Calculated properties

Compound & Theory & Remark & Migration barrier of the pair of substitutional Si and a vacancy on Al sites (along [1-10]) [eV] & Migration barrier of the pair of substitutional Si and a vacancy on Al sites (along [33-2]) [eV] & Migration barrier of the Si interstitial or interstitialcy (along [1-10]) [eV] & Migration barrier of the Si interstitial or interstitialcy (along [33-2]) [eV] \\
\hline
diffusion of Si along the Σ11 (113)[1$\bar{1}$0] symmetric tilt GB in fcc Al & RPBE & the same calculation in r2SCAN missed its lab check & 0.31 & 0.59 & 0.56 & 0.75 \\